Computed values

According to PBEsol+D3, trigonal Br6 Pb1 Rb1 Tl1 (space group P312) (-0.75% (11-20) biaxial strain) (remark: doubtful: it relaxed to a cell whose proportions differ from the given one's by over 8%) has a V/N of 35.8 Å3/atom.
According to r²SCAN, tetragonal In1 Pd6 Ti1 (space group P4/mmm) has a unit cell dimension a of 3.946 Å, a unit-cell edge length c of 7.892 Å, a density of 10.82 g/cc and an average nearest-neighbor distance ⟨dNN⟩ of 2.745 Å.